When As diffusion along the coincidence interface of Rh(111) with Al-terminated α-Al2O3(0001) (matched at 3:1 surface cells, rotated by 30°, Al2O3 strained by -2.2% and -2.2%) is calculated with RPBE (remark: the same calculation in r2SCAN missed its lab check; an idealized interface; the cell's two interfaces act on each other across the thin layer), the segregation energy from its most stable site in bulk Rh (negative if bound) is -0.60 eV.

We ran RPBE on Hf migration along the fcc Rh Σ11 (113)[1-10] symmetric tilt GB (remark: the same calculation in r2SCAN missed its lab check) and found that its segregation energy from its most stable site in bulk Rh (negative if bound) is -0.22 eV.